DFT results

formula; space group; functional; lowest energy among non-FM spin configurations, referenced to FM [meV per magnetic atom]
titanium vanadium oxide Ti2VO5; C2/c; r2SCAN+U; -3.9